First-principles data

a free-standing (100) film of 8 cation layers cut from rock salt (Fm-3m) MgO, 2×2 cell, with 1 H2O taken up on each face per 35 Å² cell | one-shot HSE06 on r2SCAN+rVV10 orbitals and geometries (remark: not checked against measurements) | energy relative to the bulk rock salt (Fm-3m) phase and free H2O at 0 K: 106.6 meV per cation